Calculated properties

Formula	Space group	System	Theory	Remark	K nearest-neighbour distance at the dislocation core (q = +1) [Å]	q_Löwdin(K) at the dislocation core, defect charge q = +1 [e]	Separation between the most favourable binding site and the centre of the dislocation core in charge state +1 [Å]	ΔV/V (Voronoi) of its most favorable site in the clean core (q = +1) [%]
Si (silicon)	No. 227	K on an interstitial site at the 90° Lomer dislocation, Burgers vector 1/2⟨110⟩, line along ⟨110⟩, glide plane (001), core structure: 5/7 ring, one defect per 15.4 Å of line	r2SCAN	the crystal between the cell's cores is strongly sheared	2.88	0.82	0.4	8.1